First-principles data

| Formula | Case | Method | Remark | Principal ⁹⁹Tc hyperfine value (smallest in size) [MHz] | Principal ⁹⁹Tc hyperfine value (middle in size) [MHz] | Principal ⁹⁹Tc hyperfine value (largest in size) [MHz] | Core-polarization part of the isotropic ⁹⁹Tc hyperfine coupling [MHz] |
|---|---|---|---|---|---|---|---|
| β-N$_4$Si$_3$ | Si-site Tc, charge +2, spin 1/2, about Cs symmetry, nucleus: Tc with 4 N at 1.82 to 1.85 Å, part of the defect and with the most spin | DFT-HSE06 | transition-metal guests' couplings missed their lab check; the orbital term is left out, and may be large | -42.0 | -326 | -399 | -70.3 |